DFT results

Crystal, Space group, Functional, Remark, V/N [A^3/atom]
B3NP2, Imm2, LDA, -, 9.4
RuPdNi2, P4/mmm, r2SCAN+rVV10, "doubtful: a missing or small moment may come from starting with too little spin, or none", 12.2
BaAgInSn2, Imm2, optB88-vdW, -, 29.2
ScGa5N6, P-4m2, PET-OMat-S (machine-learned potential), -, 12.2
Y8Si5C, I-4, rMS-RPBEl, -, 23.6
Pd2PtAg, P4/mmm, N12, -, 15.4
ScAl2, P6/mmm, r2SCAN, -, 18.2
Ta2Sn, I4/mmm, r2SCAN, -, 19.0